SiC (space group P6̄m2, no. 187)
functional: GGA-PBEsol
density ρ: 3.699 g/cm³
mean nearest-neighbour (NN) spacing: 2.084 angstrom
unit-cell parameter a: 2.848 angstrom
cell parameter along the c axis: 2.562 angstrom
d_min(Si–any atom): 2.084 angstrom
measured: SiC (6H, P63mc): density 3.21 g/cm³ (calculated from cell, X-ray)

Bi₂FeAlO₆ (space group R3, no. 146)
functional: MACE-MPA-0 (machine-learned potential)
remark: not the ground state
polycrystalline shear modulus in the Voigt-Reuss-Hill approximation: 48.37 GPa
Hill-averaged Young's modulus: 125.7 GPa
elastic stiffness c11: 220.7 GPa
elastic stiffness c12: 106.5 GPa
elastic stiffness c13: 38.22 GPa
elastic stiffness c33: 164.8 GPa

AlB₃N₄ (space group Imm2, no. 44)
functional: PBE+D3(BJ)
remark: doubtful
harmonic average of the effective mass of holes over crystal directions: 1.118 m_e

NaScHf₂O₆ (space group Amm2, no. 38)
functional: r²SCAN
harmonic average of the effective mass of holes over crystal directions: 1.742 m_e

ZnHgI₄ (space group P4̄m2, no. 115)
functional: r²SCAN+rVV10
harmonic average of the effective mass of holes over crystal directions: 0.603 m_e

SnGe₇ (space group Amm2, no. 38)
functional: rev-vdW-DF2
volume per atom: 25.4 Å^3/atom

Sc3Al2InN6 (space group P31m)
functional: GGA-PBEsol
remark: without LO-TO splitting
highest Γ-point phonon frequency: 658 1/cm

HfZr₂TiO₈ (space group Pmm2, no. 25), at 5 GPa
functional: PBEsol+U
theoretical VBM–CBM gap: 3.24 eV